Formula & Space group & Theory & Result \\
\hline
ZrP2S6 & R3 & r2SCAN+rVV10 & distance between the nearest phosphorus and sulfur atoms 2.03 Å; distance between the nearest zirconium and sulfur atoms 2.58 Å \\
Rb$_2$Bi$_2$O$_5$ & P1 & DFT-r2SCAN & distance between the nearest bismuth and oxygen atoms 2.00 Å; distance between the nearest rubidium and oxygen atoms 2.73 Å \\
Tl$_2$Cd$_3$PuF$_{12}$ & R$\bar{3}$m & r2SCAN+U & distance between the nearest plutonium and fluorine atoms 2.16 Å; distance between the nearest cadmium and fluorine atoms 2.19 Å; distance between the nearest thallium and fluorine atoms 2.74 Å \\
La6FeAs2 & P-62m & r2SCAN+rVV10 & distance between the nearest lanthanum and iron atoms 2.91 Å; distance between the nearest lanthanum and arsenic atoms 3.16 Å \\